compound & case & method & remark & result \\
\hline
isolated neutral Al–La diatomic system & lowest electronic state found, head-on collision, by centre-of-mass energy & scalar-relativistic CCSD(T) & not checked against measurements & distance of closest approach at 1 eV 2.099 Å; distance of closest approach at 3 eV 1.945 Å; distance of closest approach at 10 eV 1.693 Å; distance of closest approach at 30 eV 1.424 Å; distance of closest approach at 100 eV 1.095 Å; distance of closest approach at 300 eV 0.797 Å \\
rutile TiO2 & (101) film clamped to the lattice of RuO2, space group P21/c, the ideal rutile cell's axes, single domain at 0 K and fixed strain & DFT-PBEsol & the same calculation in r2SCAN+rVV10 missed its lab check; functionals disagree over twofold along one direction; undoped rutile TiO2 comes out much too soft & Tr(ε$_{static}$)/3 364; total (electronic + ionic) out-of-plane dielectric constant 630; a-axis static dielectric constant 370; static permittivity ε$_b$ 191; static relative permittivity along the c axis 530 \\
fully strained Si$_{0.5}$Ge$_{0.5}$(001)-(2×1) on the Si lattice, H-covered, in-plane strain −2.0% & reaction H* + H* → H2(g) (recombinative desorption) at neighbouring atoms of two dimers in one row (Si-H and Ge-H), 2.36 nm² cell & HSE06-D3(BJ)//r²SCAN+rVV10 with a ωB97M-V cluster correction & r2SCAN+rVV10 missed its lab check on barriers; one random arrangement of the alloy & forward activation energy 2.35 eV \\
SiHF$_2$ on Si-terminated NiSi$_2$(111) & - & rev-vdW-DF2 & - & q$_{Bader}$(ads) -0.07 e; work function change upon adsorption at one adsorbate per 1.15 nm² 0.30 eV; upper end of the adsorbate's harmonic vibrational spectrum 2154 cm^-1 \\